Simulation summary

LC-ωPBE-D3(BJ)/SMD//B3LYP-D4 with no outer waters and a literature proton hydration energy gives the aqueous equilibrium [GaF3(H2O)3] ⇌ [GaF3(OH)(H2O)2]⁻ + H⁺ (remark: the same calculation in ωB97M-V/SMD missed its lab check; the method's mean absolute error on like measurements is 4.1 log units) a −log₁₀ K_a (T = 25 °C) of 8.6. hybrid DFT (HSE06) predicts that cobalt diffusing interstitially in wurtzite aluminum nitride (space group #186) (path: the lowest for long-range travel within one plane, charge +1) (remark: the supercell may bias an open shell's anisotropy; not checked against measurements) has a strain derivative of the migration barrier for biaxial strain in the (001) plane (tensile positive) of 11 meV/%, a min. dE_m/dε over orientations (uniaxial stress ∥ [100], tensile ε > 0) of -8 meV/% and a maximum strain derivative of the migration barrier over orientations, uniaxial stress along [100] (tensile strain positive) of 28 meV/%. HSE06 on r2SCAN geometries predicts that a Ga atom (neighbours O at 1.82, 1.86, 1.87 and 1.90 Å; nearest metal Zn at 2.98 Å; 4.54 Å from the defect) at an O vacancy (charge +1; the missing O was bonded to 1 Ga and 2 Zn; nearest metals Ga at 1.8 Å, Zn at 2.1 Å, Zn at 2.1 Å, Zn at 3.2 Å and Zn at 3.5 Å) in amorphous InGaZnO4 (cooled at 3 K/ps) (remark: not checked against measurements; a learned potential made the glass; this method's Ga and In couplings were 30 to 70% too small in two measured radicals; the isotropic part lacks core polarization; this form is never the stable one in HSE06) has an A_iso(⁶⁹Ga) of 75.2 MHz, a ⁶⁹Ga principal hyperfine coupling (smallest in magnitude) of 72.3 MHz, an intermediate-magnitude principal component of the gallium-69 hyperfine interaction of 72.7 MHz and a principal value of A(⁶⁹Ga) with the largest magnitude of 80.6 MHz. harmonic transition-state theory on optB88-vdW//rev-vdW-DF2 predicts that the reaction Rh(CH2CHCH2)2* + H* → Rh(CH2CHCH2)* + CH3CHCH2* on Rh(211) (remark: the same calculation in rev-vdW-DF2 missed its lab check on barriers; the saddle is only one stage's, and another may be higher; DFT didn't follow the whole path; an earlier saddle may be higher) has a log₁₀(k_1/s⁻¹), forward step, per site with θ = 1 for each adsorbed reactant, T = 200 °C of 4.0, a log₁₀(k_1/s⁻¹), forward step, per site with θ = 1 for each adsorbed reactant, T = 300 °C of 5.6, a log₁₀(k_1/s⁻¹), forward step, per site with θ = 1 for each adsorbed reactant, T = 400 °C of 6.8 and a log10 of the reverse rate constant in s⁻¹ at 300 °C, per site at unit coverages of 4.6. DFT (PBEsol) gives Sb at the Σ5 (310)[001] symmetric tilt grain boundary in fcc Cu (one solute atom per 0.81 nm²) (remark: only its sign in r2SCAN was checked against measurements) a Rice-Wang change in work of separation per solute atom, solute at its most stable site on either fracture surface (negative if embrittling) of -1.14 eV. r2SCAN+rVV10 gives the band of the Si-Si stretch of Si bonded to three C and Si (mixed with the motion of the slab's own bonds; one mode per cell) at the reacting site after the step SiMe3Cl → SiMe3* + Cl* on clean p(2×2)-reconstructed Si(100) surface with asymmetric dimers (slab model with a cell area of 1.2 nm²) (remark: the product may have lower forms) a harm. freq. of 458 cm^-1 and a harmonic frequency of the deuterated isotopologue (D replacing H) of 447 cm^-1. DFT (r2SCAN) gives zb-Al₀.₆₇Sc₀.₃₃N with 6.25% of the cations replaced by Be and 2.08% of the N sites left vacant for charge compensation (0 GPa, Al₂₉Sc₁₆Be₃N₄₇ quasirandom supercell, single configuration) (remark: not checked against measurements) an a lattice parameter of 4.515 Å. r2SCAN+rVV10 predicts that CO on am-SiO₂ with a surface OH concentration of 4.1×10¹⁴ cm⁻² (not dissociated, surface concentration 0.69E14 cm-2) (remark: one small patch, and a learned potential made the glass; the surface is metastable, as it has a lower form) has a Q_Bader(adsorbate), net of 0.02 e and a vacuum energy level shift on adsorption of 0.01 eV.